Computed values

formula & system & method & remark & result \\
\hline
amorphous In-Ga oxide (In:Ga = 1:5) & O atom (bonded to 3 Ga; 3.60 Å from the defect) at interstitial H (charge -1; as a hydroxyl; nearest metals Ga at 2.5 Å, In at 2.7 Å, Ga at 2.7 Å, Ga at 2.9 Å and Ga at 2.9 Å) & DFT (r2SCAN) & such values missed their lab check; a learned potential made the glass; metals trap two of the electrons, and in HSE06 such forms are almost never as stable as charge +1 & ¹⁷O quadrupolar coupling constant C_Q 6.09 MHz; asymmetry parameter η of the electric field gradient tensor 0.14 \\
amorphous ternary oxide containing indium and zinc in a mole ratio of 5 to 1 & O atom (bonded to 4 In at 2.07 to 2.36 Å) (the lower in coupling of 2 such), defect-free, quenched sample 3 & LAK on r2SCAN geometries & such values missed their lab check; a learned potential made the glass & ¹⁷O quadrupolar coupling constant C_Q 1.99 MHz \\